rocksalt BaO (at a pressure of 1 GPa) was studied in DFT-PBEsol, where its conduction-band effective mass equals 0.47 m_e. As measured, BaO (phase not stated) at ambient pressure has an electron mass of 0.86 m_e (500 to 700 K, polaron, Hall mobility).
Within DFT-PBEsol, monoclinic Ge3Si3N8 (Pm) (under uniaxial strain of -2.25% in the [010] direction) is found to have a conduction-band effective mass of 0.39 m_e.
Within rSCAN, tetragonal KNbO2S (P4mm) (remark: doubtful) is found to have a conduction-band effective mass of 0.54 m_e.
orthorhombic Al4PAs3 (Pmm2) (ε_biax = -1.6% in the (001) plane) was studied in PBEsol+D3(BJ), where its conduction-band effective mass equals 0.29 m_e.
Within DFT-PBEsol, trigonal Ga3P2As (P3m1) (remark: doubtful) is found to have a conduction-band effective mass of 0.09 m_e.
Within DFT-PBEsol, tetragonal SnSi2C3 (I-4m2) (ε_biax = -1.2% in the (001) plane) is found to have a conduction-band effective mass of 0.30 m_e.
Within mBJ, tetragonal Hf2ZrSnO8 (P-42m) is found to have a conduction-band effective mass of 1.88 m_e.
Within DFT-PBE, orthorhombic CaSrTi2O6 (Pmm2) (ε_biax = -0.5% in the (001) plane) is found to have a conduction-band effective mass of 0.68 m_e.
Within DFT-PBE, Ga2AlSbAs2 (I-4m2) is found to have a conduction-band effective mass of 0.04 m_e.
monoclinic AlNbO4 (P21/c) (at a pressure of 9 GPa) was studied in DFT-PBEsol (remark: doubtful), where its conduction-band effective mass equals 1.08 m_e.
h-BN (P63/mmc) (ε_biax = -2% in the (0001) plane) was studied in GLLB-SC, where its conduction-band effective mass equals 0.67 m_e.
cubic SnO2 (Pa-3) (at a pressure of 8 GPa) was studied in DFT-PBE, where its conduction-band effective mass equals 0.15 m_e. In the lab, SnO2 (P42/mnm) at ambient pressure shows an electron mass of 0.3 m_e (density-of-states).